compound, symmetry, theory, result, experiment
Sn₂Rh₂Ca, I4/mmm, r²SCAN, principal component of the electric field gradient at the tin site 6.84 ×10²¹ V/m²; Sn-site field-gradient asymmetry parameter 0.00, -
La₂NaRbBr₈, P2/m, r2SCAN+rVV10, principal component of the electric field gradient at the rubidium site 2.33 ×10²¹ V/m²; Rb-site field-gradient asymmetry parameter 0.93; unsigned quadrupole coupling constant (QCC) of Rb 7.52 MHz; highest Rb NQR frequency 4.27 MHz; principal component of the electric field gradient at the sodium site 0.81 ×10²¹ V/m²; Na-site field-gradient asymmetry parameter 0.33, -
NaHF₂, I4/mcm, r2SCAN shifted to the HSE06 gap, refractive index for 589 nm light polarised normal to the c axis 1.36; refractive index n_c at 589 nm 1.33, "NaHF2 (R-3m): refractive index 1.331 (at 589 nm, greatest principal value), refractive index 1.33 (single crystal, at 589 nm, along c)"
elpasolite ScNaCs₂Cl₆, -, r2SCAN+rVV10, NN Sc–Cl separation 2.48 angstrom; NN Na–Cl separation 2.72 angstrom; NN Cs–Cl separation 3.68 angstrom, -
C₄H₁₀Sb, P1̄, r2SCAN+rVV10, mean atomic volume 10 Å³/atom, -
C₂P₄O₄S₄F₄, P2/c, r2SCAN+rVV10, effective electron mass in the b direction 1.6 m0; electron effective mass at 16° from the c axis 3.4 m0; effective electron mass at 16° to the a* axis 5.2 m0, -
PuAc₃Rb₄S₈, R3̄m, r2SCAN+rVV10, μ_0M_s 0.12 T, -
PbK₂GeCl₆, R3, HSE, calculated electronic band gap 3.7 eV, -
SnInCa₄N₂, Amm2, r²SCAN, reflectance (λ = 450 nm) 40 %; reflectance (λ = 550 nm) 48 %; reflectance (λ = 633 nm) 50 %; reflectance (λ = 650 nm) 49 %, -
SrPdIn2Sn, I4mm, r²SCAN, "lightness (L*) 82; CIELAB red-green coordinate a* 1; CIELAB b* (+ yellow, − blue) 1; metric chroma C*_ab 1", -
LaAg3S3, R-3, r²SCAN, bulk modulus B_0 59 GPa, -
Ce4MoO10, R-3m, r2SCAN+U, mean combined spin moment of each Mo atom and the polarization it induces 2 μB, -